W4TiC5 in P-6m2 was studied in DFT-r2SCAN, where its formation enthalpy equals -0.25 eV atom⁻¹.

YCdRbBr₅Cl in P1, #1 was studied in DFT-PBEsol (remark: doubtful), where its hole effective mass (harmonic mean over directions) equals 3.018 m₀.

Within DFT-r2SCAN, Al₃CuPd₂ in P4/mmm, #123 is found to have a basal-plane resistivity due to electron-phonon scattering at room temperature of 7.585 micro-ohm cm, a ρc (phonon-limited, 300 K) of 11.68 micro-ohm cm, an electron-phonon interaction constant lambda of 0.373 and a mean free path of electrons at room temperature of 15.12 nm.

NbTiSiC in P-6m2, #187 was studied in DFT-r2SCAN, where its ρ_calc equals 5.627 g cm⁻³, its average nearest-neighbour interatomic distance equals 2.283 angstrom, its cell parameter a equals 3.105 angstrom, its cell length c equals 12.79 angstrom and its mean distance d_avg of the 12 nearest atoms from the Si site equals 2.889 angstrom.